[r²SCAN] Zr3TiCd2Au2 (P21/m): mean distance from Ti to its 9 nearest neighbours = 2.947 Å, mean distance from Zr to its 9 nearest neighbours = 3.042 Å